* CaAu2F8 (space group I422), at 600 K: r2SCAN wavenumber below which vibrational modes carry 50% of the heat current 37 cm⁻¹, wavenumber below which vibrational modes carry 90% of the heat current 124 cm⁻¹
* CsSmCdSe3 (space group Cmcm), at 300 K: r2SCAN+rVV10 wavenumber below which vibrational modes carry 50% of the heat current 38 cm⁻¹, wavenumber below which vibrational modes carry 90% of the heat current 120 cm⁻¹